r²SCAN run on amorphous Ga-Zn oxide (Ga:Zn = 1:5), Zn atom (neighbours O at 1.90, 2.01 and 2.17 Å; H at 1.63 Å; nearest metal Zn at 2.62 Å; 1.63 Å from the defect) at an O vacancy holding two H (charge 0; as two H on metals; the missing O was bonded to 1 Ga and 3 Zn; nearest metals Ga at 1.6 Å, Zn at 2.1 Å, Zn at 2.2 Å, Zn at 3.0 Å and Zn at 3.5 Å) (remark: not checked against measurements; a learned potential made the glass; includes a lasting rearrangement of the glass; with the core hole its sign may differ) finished: initial-state ΔBE(Zn 1s) vs. the Zn mean in the defect-free film = 0.21 eV, Zn 1s binding energy shift in the initial-state approximation, relative to the same atom without the defect = 0.07 eV
r²SCAN run on non-crystalline Ga-Zn oxide of metal composition Ga:Zn = 1:2, Zn atom (bonded to 4 O; 3.84 Å from the defect) (the lower in shift of 2 such) at an O vacancy (charge 0; the missing O was bonded to 4 Zn; nearest metals Zn at 1.5 Å, Zn at 1.6 Å, Zn at 1.9 Å, Zn at 2.2 Å and Zn at 3.1 Å) (remark: not checked against measurements; a learned potential made the glass; with the core hole its sign may differ) finished: initial-state ΔBE(Zn 1s) vs. the Zn mean in the defect-free film = 0.06 eV, Zn 1s binding energy shift in the initial-state approximation, relative to the same atom without the defect = 0.05 eV
r²SCAN run on a-InGaZnO4 (low density, 5.53 g/cc), Zn atom (bonded to 3 O; 3.89 Å from the defect) at an O vacancy holding one H (charge -1; as H on metal; the missing O was bonded to 1 Ga and 2 Zn; nearest metals Zn at 1.2 Å, Zn at 1.8 Å, Ga at 1.9 Å, Zn at 3.3 Å and Ga at 3.8 Å) (remark: not checked against measurements; a learned potential made the glass; it may ionize in a larger cell; metals trap two of the electrons, and in HSE06 such forms are almost never as stable as charge +1; without the cell's charged background, about 0.2 eV higher per unit of positive charge; with the core hole its sign may differ) finished: initial-state ΔBE(Zn 1s) vs. the Zn mean in the defect-free film = 0.96 eV, Zn 1s binding energy shift in the initial-state approximation, relative to the same atom without the defect = 0.04 eV
r²SCAN run on amorphous In-Zn oxide (In:Zn = 1:3), Zn atom (bonded to 4 O; 2.49 Å from the defect) at interstitial H (charge +1; as a hydroxyl; nearest metals Zn at 2.4 Å, Zn at 2.4 Å, Zn at 2.5 Å, Zn at 2.5 Å and In at 3.0 Å) (remark: not checked against measurements; a learned potential made the glass; includes a lasting rearrangement of the glass; without the cell's charged background, about 0.2 eV higher per unit of positive charge; with the core hole its sign may differ) finished: initial-state ΔBE(Zn 1s) vs. the Zn mean in the defect-free film = -0.26 eV, Zn 1s binding energy shift in the initial-state approximation, relative to the same atom without the defect = 0.12 eV
r²SCAN run on amorphous In-Zn oxide (In:Zn = 1:5), Zn atom (bonded to 4 O and 1 H; to 4 O without the defect; 2.16 Å from the defect) at interstitial H (charge -1; as H on metal; nearest metals Zn at 1.6 Å, Zn at 1.8 Å, Zn at 2.2 Å, Zn at 3.3 Å and Zn at 3.3 Å) (remark: not checked against measurements; a learned potential made the glass; usually not the lowest form at this charge; includes a lasting rearrangement of the glass; without the cell's charged background, about 0.2 eV higher per unit of positive charge; with the core hole its sign may differ) finished: initial-state ΔBE(Zn 1s) vs. the Zn mean in the defect-free film = 0.06 eV, Zn 1s binding energy shift in the initial-state approximation, relative to the same atom without the defect = -0.12 eV